- ZB indium arsenide, Ti-for-In substitution: DD-RSH-CAM shortest Ti–As separation, defect charge 0 2.55 Å, magnitude of the Ti displacement from its lattice site for defect charge 0 0.09 Å